First-principles data

Formula & Symmetry & System & Functional & Remark & Migration energy E$_{m}$ along [010] excluding zero-point energy [eV] & ZPE-corrected diffusion barrier along [010] [eV] \\
\hline
MoN & Pnma & interstitial Ar diffusion, resting state: Ar_N + kicked-out N & r²SCAN & not checked against measurements; the small cell strains the interstitial, raising its energy; the barrier along one axis is at rougher settings; one hop wasn't confirmed by a DFT saddle, so a barrier may be higher & 2.21 & 2.21 \\